We ran r2SCAN+rVV10 on the etch step (*Si)2(*SiF)SiF + F(g) → (*Si)2SiF2 + *SiF (F• breaking the Si-Si dimer bond; doped with P; P in place of a subsurface Si, two bonds from the site) on Si(100)-(2×1) passivated with one F per dimer atom (two per dimer) (in-plane supercell area: 1.18 nm2) and found that its length of the new Si-F bond in the product is 1.58 Å.